CaLaPt<sub>2</sub>P<sub>2</sub> [P-3m1] | r2SCAN meta-GGA | number of electrons in occupied 3p states per P atom 4.0 | occupied P 3p band centre relative to E<sub>F</sub> -3.62 eV